Compound & Space group & Method & Electronic density of states near the Fermi level (within about 0.4 eV) [states/eV per atom] \\
\hline
U$_{4}$B$_{3}$C$_{5}$ & No. 25 & HSE06 & 0.613 \\